Computed values

Compound	Space group	System	Functional	Remark	Result	experiment
Bi2In3La	C2/c, monoclinic	-	hybrid DFT (HSE06)	doubtful: it includes the strain energy of another functional's geometry	formation energy -0.37 eV/atom	-
In2S3	R-3c	-	vdW-DF-C09	-	theoretical widest gap near the Fermi level 0.337 eV; theoretical gap between filled and empty levels 0.337 eV	In2S3 (β, I41/amd): band gap = 2.1 eV (indirect)
Co4YBaP4(101)	P4/mmm, tetragonal	3.5 Å film	DFT-PBEsol	-	density of states within about 0.2 eV of the Fermi level 0.868 states/eV per atom; spin polarisation near the Fermi level -41.98 %; largest spin moment on one atom 0.589 μB	-
Cu6Pd5Fe(001)	Immm, orthorhombic	17.2 Å film	GAM	-	magnetic moment 0.32 μB/atom	-
Zn4CdSe3Te2(010)	Imm2, orthorhombic	6.3 Å film	DFT-PBEsol	-	surface energy 0.38 J/m2	-
In2Rb4S5	P-1, triclinic	substitutional Hg impurity at the In site (Hg_In) (site 2 of 2), 1 in 8	DFT-PBEsol	-	net spin moment of the cell 1 μB; largest spin moment on one atom 0.176 μB	-
L1₂-ordered AgPt₃	-	Er replacing Ag, 1 in 8	SevenNet-l3i5 (machine-learned potential)	-	substitution energy -4.67 eV	-
Sn8Se7S	P1, triclinic	-	rev-vdW-DF2	-	energy of mixing from SnS and SnSe in the Cmc21 structure 2.098 meV/atom	-
SiSn	P4322	(110) surface, 8.5 Å film, hydrogen-capped	DFT (r2SCAN)	-	ionization potential 4.74 eV	-
UO3	P212121, orthorhombic	-	DFT (r2SCAN)	-	formation energy -3.22 eV/atom	UO3 (γ): formation enthalpy = -1223.8 kJ/mol (298.15 K)
InAg2BaSe4	I-42m, tetragonal	neutral vacancy on the Se sublattice (V_Se), 32-atom cell, from the pure elements	optB88-vdW	doubtful: it includes the strain energy of another functional's geometry	formation energy 1.31 eV	-
ZrNb3O6	R-3	Mo substituting for Nb, 1 in 12	HISS	-	theoretical widest gap near the Fermi level 2.167 eV; theoretical gap between filled and empty levels 2.167 eV; net spin moment of the cell 1 μB; largest spin moment on one atom 0.816 μB	-
NiAs-type SnPt	P63/mmc, hexagonal	substitutional Si impurity at the Pt site (Si_Pt), 1 in 16	r²SCAN+SOC	doubtful	substitution energy 2.15 eV	-
Cu8Y3Mg	Cm, monoclinic	-	HSE12s	-	density of states within about 0.4 eV of the Fermi level 0.479 states/eV per atom	-
Ga2Mg4N(110)	I41/amd, tetragonal	7.5 Å film	DFT-PBEsol	-	work function 3.69 eV	-
Cd3Mg3S4Te2	P3m1, trigonal	neutral vacancy on the Cd sublattice (V_Cd) (next to 1 S and 3 Te), 48-atom cell	DFT (r2SCAN)	doubtful	net spin moment of the cell 0.215 μB; largest spin moment on one atom 0.037 μB	-